DFT results

Compound & Symmetry & Theory & Result \\
\hline
Ni₃PtZn₄ & I4/mmm & r2SCAN meta-GGA & density 10.64 g/cc; energy relative to competing phases 25 meV atom⁻¹; atomization energy per atom 3.52 eV/atom; electronic density of states at the Fermi level N(EF) 0.26 per eV per atom \\
AlGaLiSbSn & R3m & r2SCAN+rVV10 & density 4.67 g/cc; atomization energy per atom 3.15 eV/atom \\
rock-salt lutetium monotelluride & - & r2SCAN+rVV10 & density 9.35 g/cc; energy relative to competing phases 62 meV atom⁻¹; atomization energy per atom 4.81 eV/atom; electronic density of states at the Fermi level N(EF) 0.53 per eV per atom \\
Cs3AsTe3 & P213 & r2SCAN meta-GGA & density 3.95 g/cc; energy relative to competing phases 14 meV atom⁻¹; atomization energy per atom 2.60 eV/atom \\
KUS3 & P63/mmc & r2SCAN meta-GGA & density 4.13 g/cc; energy relative to competing phases 44 meV atom⁻¹; atomization energy per atom 4.63 eV/atom \\
Be₂O₄Ti & Cmmm & r2SCAN meta-GGA & density 3.71 g/cc; energy relative to competing phases 160 meV atom⁻¹; atomization energy per atom 6.35 eV/atom \\
CaLaCu2O4 & I4/mmm & r2SCAN meta-GGA & density 6.07 g/cc; energy relative to competing phases 75 meV atom⁻¹; atomization energy per atom 5.33 eV/atom; electronic density of states at the Fermi level N(EF) 0.14 per eV per atom \\
Ag₂Cu₂Sn & P4/m & r2SCAN+rVV10 & density 9.72 g/cc; energy relative to competing phases 114 meV atom⁻¹; atomization energy per atom 3.51 eV/atom; electronic density of states at the Fermi level N(EF) 0.26 per eV per atom \\